* BaTiO3 (space group Pm), neutral oxygen self-interstitial, under -1% of biaxial strain in the (001) plane, 30-atom cell: PBEsol largest shift of a host atom 0.736 Å
* A-type Y2O3 (space group P-3m1): HSE06@PBE calculated smallest direct gap 6.069 eV [observed: Y2O3 (Ia-3): band gap 5.6 eV (approximate)]